Computed values

Task: estimate the hybrid DFT (HSE06) result for Ca4Zn2Cd2As3P (No. 6).
Answer: mean distance from P to its 7 nearest neighbours 2.821 Å and mean distance from As to its 7 nearest neighbours 2.869 Å

Task: estimate the DFT (r2SCAN) result for Ba10AsP5 (Amm2).
Answer: mean distance from P to its 7 nearest neighbours 3.351 Å